First-principles data

When the (001) surface of BaIr2 (P4332) (6.7 Å film) is calculated with TASK, the density of states N(E) averaged over approximately EF ± 0.2 eV is 0.484 states/eV per atom.